DFT results

Within SCAN, Mg2MnCoNi4N2 [I4/mmm] (remark: not the ground state; doubtful: it includes the strain energy of another functional's geometry) is found to have a mixing enthalpy with respect to P4/mmm MgCoNi2N and P4/mmm MgMnNi2N of 1.173 meV per atom.